First-principles data

According to PBEsol ΔSCF on r2SCAN+rVV10 geometries, a surface Rh atom (bonded to H and 9 Rh; level with the adsorbate-free surface's top heavy atom; one of 3 alike) beside adsorbed atomic H on pristine Rh(111) (1.01 nm⁻² coverage) has a Rh 3d5/2 binding energy (referenced to the Fermi level, calibrated to one measured line) of 306.79 eV and a Rh 3d5/2 CLS relative to the substrate component of -0.43 eV. According to DFT-PBEsol, a single Ru adatom at an A step (with a square microfacet), with Ta in every third site of its edge, of Ru(0001) (remark: the added element's arrangement is assumed) has a d_NN(Ru) at the step foot of 2.46 Å, a Bader charge at the foot of the step of -0.05 e and an unsigned Hirshfeld atomic spin moment at the foot of the step of 0.00 μB. According to r2SCAN with a full core hole, an O atom (neighbours Zn at 1.96 Å (which has 4 O), Zn at 1.98 Å (4 O), Zn at 2.00 Å (4 O), Zn at 2.00 Å (4 O)) in a-InZnO (In:Zn = 1:3) (sample 4, generated by quenching, no defect introduced, smeared by 1 eV, energy axis anchored to the peak position measured for ZnO) (remark: such values missed their lab check; a learned potential made the glass) has an O K-edge absorption threshold (taken at a cross-section of 0.25 Mb) of 532.29 eV, a center of mass of the O K-edge XAS spectrum between 528 and 548 eV of 538.56 eV, a X-ray absorption peak energy E_p (O K edge, 1st of 4 peaks) of 535.1 eV, a position of the 2nd of 4 oxygen K-edge absorption peaks of 540.9 eV, an energy position of peak 3 of 4 in the O K-edge absorption spectrum of 543.7 eV and an O K-edge XAS peak position (4th of 4 peaks) of 547.1 eV. According to DFT-r2SCAN, a Zn atom (bonded to 5 O; to 4 O without the defect; 2.40 Å from the defect) at interstitial H (charge -1; as a hydroxyl; nearest metals Zn at 2.3 Å, Zn at 2.4 Å, Zn at 2.5 Å, In at 2.5 Å and Zn at 2.7 Å) in amorphous In-Ga-Zn oxide (In:Ga:Zn = 2:1:3) (remark: not checked against measurements; a learned potential made the glass; it may ionize in a larger cell; metals trap two of the electrons, and in HSE06 such forms are almost never as stable as charge +1; includes a lasting rearrangement of the glass; without the cell's charged background, about 0.2 eV higher per unit of positive charge; with the core hole its sign may differ) has an initial-state contribution to the Zn 1s binding energy shift from the average over Zn atoms in the defect-free film of -0.59 eV and a defect-induced initial-state shift in the Zn 1s binding energy of the same atom of -0.51 eV. At the HSE06 on r2SCAN geometries level, an O atom (bonded to 3 In at 2.02 to 2.09 Å) in a-InGaO (In:Ga = 3:1) (melt-quench model no. 1, without defects) (remark: such values missed their lab check; a learned potential made the glass) shows a ¹⁷O quadrupole coupling C_Q (eQV_zz/h) of 4.82 MHz. According to DD-PBE0 on HSE06 geometries, interstitial oxygen (O_i) in monoclinic zirconia (charge +1, spin 1/2, about C1 symmetry, nucleus: Zr with 8 O at 2.05 to 2.79 Å, 2.79 Å from the atom with the most spin) (remark: this charge is never the stable one) has a ⁹¹Zr nuclear quadrupole coupling constant (NQCC) of -35.6 MHz and an integrated spin magnetization in the atom's Voronoi volume of -0.004 electrons. At the PBE0-D3(BJ)//ωB97X-D3(BJ) level, the gas-phase dissociative ionization e⁻ + AlMe(OiPr) → AlMe⁺ + OiPr + 2 e⁻ (remark: not checked against measurements) shows a thermochemical threshold at 0 K of 11.04 eV. At the LAK on r2SCAN geometries level, an O atom (bonded to 1 In, 2 Ga and 1 Zn; 3.47 Å from the defect) at interstitial H (charge -1; as a hydroxyl; nearest metals Ga at 2.5 Å, Ga at 2.5 Å, Zn at 2.6 Å, Zn at 3.0 Å and In at 3.3 Å) in amorphous form of InGaZnO4 (remark: such values missed their lab check; a learned potential made the glass; it may ionize in a larger cell; metals trap two of the electrons, and in HSE06 such forms are almost never as stable as charge +1; includes a lasting rearrangement of the glass) shows a ¹⁷O quadrupole coupling C_Q (eQV_zz/h) of 2.73 MHz. At the r2SCAN+rVV10 level, AlN(10-10), with one OH on each top Al and one H on each top N, after replacing 1.1 OH per nm² by Cl (surface unit cell of 0.93 nm²) (remark: the starting surface has a lower form) shows a back-bond scission count per cell of 0.0. At the B2GP-PLYP-D3(BJ)//ωB97X-D3(BJ) level, the gas-phase dipolar dissociation e⁻ + BH(CO) → BH⁻ + CO⁺ + e⁻ (remark: not checked against measurements) shows a thermochemical threshold at 0 K of 15.88 eV. According to DFT-PBEsol, the (21-31) twin in hcp Os (remark: the same calculation in r2SCAN missed its lab check) has a grain boundary energy of 2.480 J/m2. At the r2SCAN+rVV10 level, the etch step (*Si)2(*SiF)Si• + XeF2(g) → (*Si)2(*SiF)SiF + XeF(g) (the dangling bond taking F from XeF2) on Si(100)-(2×1), with one F on each dimer atom (1.18 nm² cell) shows a r(Si–F) (newly formed bond, product) of 1.60 Å.